Formula & Space group & Case & Method & Remark & Result \\
\hline
NbPtS$_{2}$Se$_{2}$ & C2/m & cell parameters taken from VPtS$_{2}$Se$_{2}$ & DFT (LDA) & - & density of states within about 0.2 eV of the Fermi level 0.624 states/eV per atom \\
ZrV2Nb2N5 & Imm2 & - & DFT (LDA) & - & density of states within about 0.2 eV of the Fermi level 0.566 states/eV per atom \\
V4WCN4 & P3m1 & on the lattice of Nb4WCN4 & DFT-PBEsol & - & density of states within about 0.2 eV of the Fermi level 0.357 states/eV per atom \\
MoReS$_{2}$Se$_{2}$ & P$\bar{6}$m2 & - & DFT-PBE & - & density of states within about 0.2 eV of the Fermi level 0.385 states/eV per atom \\
KCuH$_{3}$ & Pm$\bar{3}$m & cell parameters taken from KCrH$_{3}$ & DFT (LDA) & doubtful & density of states within about 0.2 eV of the Fermi level 0.141 states/eV per atom \\
Ta$_{2}$NbN$_{3}$ & P$\bar{6}$m2 & uniaxially strained by -0.8% along [1$\bar{1}$00] & DFT-PBE & doubtful & density of states within about 0.2 eV of the Fermi level 0.051 states/eV per atom \\
PdPtNi$_{2}$O$_{4}$ & C2/m & +1.2% equibiaxial strain in (100) & DFT (LDA) & - & density of states within about 0.2 eV of the Fermi level 0.683 states/eV per atom; energy relative to the unstrained cell 2.912 meV/atom; mean in-plane stress, positive in tension 4.037 GPa \\
TiCo$_{2}$Al & P4/mmm & - & DFT-PBE & - & density of states within about 0.2 eV of the Fermi level 0.731 states/eV per atom; mean Fermi velocity 2.699 10⁵ m/s \\
Pb$_{5}$As & R32 & - & SCAN & - & density of states within about 0.2 eV of the Fermi level 0.501 states/eV per atom \\
Ti$_{2}$CN & R$\bar{3}$m & - & DFT-PBE & - & density of states within about 0.2 eV of the Fermi level 0.340 states/eV per atom; mean Fermi velocity 5.853 10⁵ m/s; Drude plasma energy (mean over directions) 6.132 eV; Drude plasma energy (in the basal plane) 6.212 eV; Drude plasma energy (along c) 5.968 eV; resistivity times mean free path, ρλ (mean over directions) 8.557 10⁻¹⁶ Ω m² \\
Ga & Cmce & +2% uniaxial strain along [010] & DFT-PBE & - & density of states within about 0.2 eV of the Fermi level 0.209 states/eV per atom; mean Fermi velocity 7.951 10⁵ m/s \\
rock-salt InAs & - & - & PBE+SOC & - & density of states within about 0.2 eV of the Fermi level 0.562 states/eV per atom; mean Fermi velocity 8.019 10⁵ m/s \\
PtS2 & P63/mmc & - & DFT (LDA) & - & density of states within about 0.2 eV of the Fermi level 0.555 states/eV per atom; energy relative to the octahedral (1T) structure 553.6 meV/atom \\
LaCo$_{2}$Ge$_{2}$ & I4/mmm & at 8 gigapascals & DFT-r2SCAN & doubtful: the average over energy may be far from the value at the Fermi level itself, and can even change the other way & density of states within about 0.2 eV of the Fermi level 0.584 states/eV per atom \\
Heusler YAu$_{2}$In & - & - & PW91 & - & density of states within about 0.2 eV of the Fermi level 0.426 states/eV per atom; mean Fermi velocity 8.321 10⁵ m/s \\
Sn$_{2}$C$_{3}$Si$_{3}$ & P3m1 & - & DFT-r2SCAN & - & density of states within about 0.2 eV of the Fermi level 0.286 states/eV per atom \\